First-principles data

crystal & symmetry & system & theory & antiferromagnetic ordering temperature T_N by total-energy mapping [K] \\
\hline
CuFeO$_{5}$As & C2/c & transition: Néel & r2SCAN fit to orders, Monte Carlo & 261 \\